First-principles data

[GW (G0W0@PBE)] aluminum antimonide, under biaxial strain of +3% in the (111) plane: theoretical energy gap = 1.14 eV [lab value: unstrained AlSb (F-43m): band gap = 1.63 eV (300 K)]